Simulation summary

PBE run on Fe2Co3Ni3 [P-4m2] finished: magnetization M = 1.5 Bohr magnetons per atom
r2SCAN run on RuCoNi [P3m1, No. 156] finished: magnetization M = 1.0 Bohr magnetons per atom
PBE run on NaCrP₂S₇ [C2, No. 5], ε_biax = -1.2% in the (001) plane finished: magnetization M = 0.3 Bohr magnetons per atom
WC run on CoFe [P-6m2], -1.5% biaxial strain in the (0001) plane finished: magnetization M = 1.9 Bohr magnetons per atom; vs experiment: unstrained CoFe (Pm-3m): saturation moment per atom = 2.5 μB (0 K)
r2SCAN run on SrMn₄O₉ [Pmmn, No. 59] finished: magnetization M = 0.9 Bohr magnetons per atom
PBEsol run on CuNi₂O₃ [P3̄m1, No. 164] finished: magnetization M = 0.5 Bohr magnetons per atom
RPBE run on PdNiAg₂ [Pmmm, No. 47], ε_biax = -0.8% in the (010) plane finished: magnetization M = 0.1 Bohr magnetons per atom
vdW-DF-cx run on SbVS₄ [P6₃/mmc, No. 194], magnetic moments reversed on every other (0001) plane finished: magnetization M = 0.0 Bohr magnetons per atom
HSEsol run on HfVSe4, sheet finished: magnetization M = 0.2 Bohr magnetons per atom
PBE+U run on CsSrVO₄ [P2₁2₁2₁, No. 19] finished: magnetization M = 0.0 Bohr magnetons per atom
r2SCAN run on Na₅MnSbO₆ [P3̄1c, No. 163] finished: magnetization M = 0.4 Bohr magnetons per atom
LDA run on FePdNi [Imm2, No. 44], -2% uniaxial deformation along [010] finished: magnetization M = 1.2 Bohr magnetons per atom